Computed values

Q: What does rVV10 give for Hf3S2Se3Te (Cm)?
A: The E_f is -1.3 eV per atom.

Q: What does r2SCAN give for Nb4Ta5 (Fmmm)?
A: The E_f is 0.0 eV per atom.

Task: estimate the PBEsol result for MgRh2Ta (P4/mmm).
Answer: E_f -0.5 eV per atom

Task: estimate the vdW-DF-cx result for ordered La2YSb1.5P0.5 (Amm2) (remark: doubtful: it includes the strain energy of another functional's geometry).
Answer: E_f -1.1 eV per atom

Q: What does r2SCAN give for TiVO4 (I41md)?
A: The E_f is -3.0 eV per atom.

Task: estimate the r2SCAN result for ScCr3W2 (Cm).
Answer: E_f 0.4 eV per atom

Task: estimate the PBEsol result for CdGeMg4S4Te2 (Cm).
Answer: E_f -0.9 eV per atom

Task: estimate the PBEsol+D3 result for ordered Mg0.5Cd0.25Hg0.25Te (I-4) (remark: doubtful: it includes the strain energy of another functional's geometry).
Answer: E_f -0.5 eV per atom

Task: estimate the r2SCAN result for Cu4Ni3PtSc4Sn4 (P-43m).
Answer: E_f -0.5 eV per atom

Task: estimate the r2SCAN result for ordered Pb4CdSe0.5S2.5Te2 (Cm).
Answer: E_f -0.6 eV per atom

Q: What does LAK give for CaPtO3 (P6322)?
A: The E_f is -1.8 eV per atom.

Q: What does PBEsol give for Ir4Mg (I4/m)?
A: The E_f is -0.1 eV per atom.

Q: What does LAK give for K2LiAg3V2O8 (P-4) (remark: doubtful: it includes the strain energy of another functional's geometry)?
A: The E_f is -2.0 eV per atom.

Task: estimate the rMS-RPBEl result for Ta3V3Rh2 (R32) (remark: doubtful: it includes the strain energy of another functional's geometry).
Answer: E_f -0.3 eV per atom

Task: estimate the HSE06 result for CoRuSc6 (I4/mmm) (remark: doubtful: it includes the strain energy of another functional's geometry).
Answer: E_f -0.3 eV per atom

Task: estimate the r2SCAN result for Si6CSn3Ge2 (C2).
Answer: E_f 0.3 eV per atom

Task: estimate the r2SCAN+D3(BJ) result for V4AgS8 (I-4m2).
Answer: E_f -0.9 eV per atom

Task: estimate the PBEsol result for Fe4CoNi15 (P4/mmm).
Answer: E_f -0.1 eV per atom

Q: What does PET-OMat-S+D3(BJ) (machine-learned potential) give for ordered Ga0.625Al0.375Se0.625S0.375 (P3m1)?
A: The E_f is -0.7 eV per atom.

Q: What does PET-OMat-S (machine-learned potential) give for Ru5CoAl6 (Cmmm)?
A: The E_f is -0.6 eV per atom.

Q: What does LDA give for In5Ni2Zr (I4/mmm) (remark: doubtful: it includes the strain energy of another functional's geometry)?
A: The E_f is -0.2 eV per atom.

Q: What does MS1 give for Ag2CdGeSTe3 (Ama2) (remark: doubtful: it includes the strain energy of another functional's geometry)?
A: The E_f is -0.2 eV per atom.

Q: What does HSE06 give for GaPSr (Pnma) (remark: doubtful: it includes the strain energy of another functional's geometry)?
A: The E_f is -0.9 eV per atom.

Q: What does SCAN give for PdCoNiAuIn6 (Pm) (remark: doubtful: it includes the strain energy of another functional's geometry)?
A: The E_f is -0.2 eV per atom.

Task: estimate the HSE06 result for ordered GeTe0.75Se0.25 (R-3m) (remark: doubtful: it includes the strain energy of another functional's geometry).
Answer: E_f -0.1 eV per atom

Q: What does PBEsol give for Co5Fe2NiPt (Cm)?
A: The E_f is 0.0 eV per atom.

Task: estimate the r2SCAN result for Ga2LiSc2 (P4/mbm).
Answer: E_f -0.5 eV per atom

Q: What does BEEF-vdW give for Ge2Nb5Ti (Amm2) (remark: doubtful: it includes the strain energy of another functional's geometry)?
A: The E_f is -0.2 eV per atom.

Task: estimate the PBEsol result for CsLiCuAgBr4 (C2).
Answer: E_f -1.1 eV per atom

Q: What does r2SCAN give for Nb2Co7 (C2/m) (remark: doubtful)?
A: The E_f is -0.1 eV per atom.

Q: What does r2SCAN give for Ba4As2S (Fd-3m)?
A: The E_f is -1.6 eV per atom.

Task: estimate the vdW-DF3-opt1 result for Pt6SiY2 (C2/m) (remark: doubtful: it includes the strain energy of another functional's geometry).
Answer: E_f -1.1 eV per atom